DFT results

According to r2SCAN+rVV10, a shorted capacitor of wurtzite Al0.67Sc0.33N (0001) on Pt(111) and under Hf-ended HfN(111) (8 cation planes thick, ordered alloy with zigzag chains of the rarer cation, fcc Pt and rock-salt HfN strained to fit the film, abrupt single-domain model, polarized toward the top interface, at the interface that the polarization points away from) (remark: not checked against measurements) has an areal density of contacts from the film's N to the electrode's Pt of 10.9 per nm², a shortest length of contacts from the film's N to the electrode's Pt of 2.10 Å, a mean length of contacts from the film's N to the electrode's Pt of 2.14 Å, an areal density of contacts from the film's Sc to the electrode's Pt of 14.5 per nm², a shortest length of contacts from the film's Sc to the electrode's Pt of 2.64 Å and a mean length of contacts from the film's Sc to the electrode's Pt of 3.29 Å.